Simulation summary

| Compound | Space group | Case | Method | Remark | Result |
|---|---|---|---|---|---|
| CuPS3 | P42/mnm, no. 136 | mobile holes (h⁺) | r2SCAN with spin–orbit coupling | The undoped crystal's own electrons and holes change the coefficient by 10 μV/K or more up to 10¹⁸ per cm³ at 900 K, and the second set's often at heavier doping and lower temperature too. Those values hang on the gap, and on giving electrons and holes the same relaxation time. r2SCAN usually makes a gap too narrow. HSE06 gives these bands a gap of 2.23 eV | S (900 K, doping 1e+18 cm⁻³) 772 μV K⁻¹; S (900 K, doping 1e+19 cm⁻³) 609 μV K⁻¹; S (900 K, doping 1e+20 cm⁻³) 412 μV K⁻¹; S (900 K, doping 1e+21 cm⁻³) 218 μV K⁻¹ |
| tetragonal cesium bifluoride | - | - | r2SCAN | - | √⟨u²⟩ per Cartesian component for Cs at 298 K 0.172 Å; √⟨u²⟩ per Cartesian component for H at 298 K 0.196 Å; √⟨u²⟩ per Cartesian component for F at 298 K 0.201 Å |
| YNi2Al3 | P6/mmm, no. 191 | - | r2SCAN | - | average Y vibrational frequency ωav 138 cm-1; average Ni vibrational frequency ωav 178 cm-1; average Al vibrational frequency ωav 283 cm-1 |
| CaYO(BO3) | Pnma, no. 62 | - | r2SCAN | - | average on-site harmonic force constant for calcium 139 N/m; average on-site harmonic force constant for yttrium 265 N/m; average on-site harmonic force constant for boron 598 N/m; average on-site harmonic force constant for oxygen 269 N/m |